Calculated properties

The reaction O-H* + MoCl5 → O-MoCl4* + HCl at a full inhibitor layer of phenol (bound by phenol + OH* → C6H5O* + H2O; 3.6 per nm²) on amorphous Al2O3 with 7.2 OH/nm² (1.11 nm² surface unit cell) was studied in r²SCAN+rVV10 (remark: not checked against measurements; from a constrained structure, not a true saddle; one patch of a glass that a learned potential made; the slab has a lower form), where its apparent activation energy relative to the separated reactants equals 1.54 eV, its activation energy from the adsorbed state equals 2.22 eV and its change in transition-state energy due to the inhibitor (inhibited − uninhibited, most favorable site on each) equals 2.85 eV.
H interstitial in amorphous In-Zn-O (In:Zn = 1:2) (N = 156 atoms, sample 3) was studied in HSE06 hybrid DFT (remark: a learned potential made the glass; the activation energy is too high, to judge by measurements), where its percolation threshold energy for long-range hopping above the most stable site, charge state +1 equals 1.48 eV.
An In atom (with a share of the trapped electrons; neighbours O at 2.13, 2.13 and 2.26 Å; nearest metal In at 2.81 Å; 1.49 Å from the defect) at an O vacancy (charge 0; the missing O was bonded to 3 In; nearest metals In at 1.5 Å, In at 2.1 Å, In at 2.5 Å, Zn at 2.8 Å and Zn at 3.3 Å) in amorphous In-Ga-Zn-O (In:Ga:Zn = 4:2:3) was studied in HSE06 ΔSCF on r²SCAN geometries (remark: not checked against measurements; a learned potential made the glass), where its ΔBE(In 3d) relative to the In mean in the defect-free film equals 0.03 eV.
Within rev-vdW-DF2, the band of the bend of NH bonded to Al and Hf (the higher in wavenumber of 2 such; one mode per cell) at the reacting site after the step N-H* + Hf(NEtMe)4 → N-Hf(NEtMe)3* + HNEtMe on AlN(10-10) with NH2 and H coadsorbed one per site on all first-layer Al and N atoms respectively (0.9 nm² supercell) (remark: not checked against measurements; the product may have lower forms) is found to have an infrared intensity I_⊥ (per cell, field perpendicular to the surface plane) of 59 km/mol.